Computed values

FeO(OH) (R3m) by r2SCAN+U+rVV10 -> calculated smallest direct gap 2.59 eV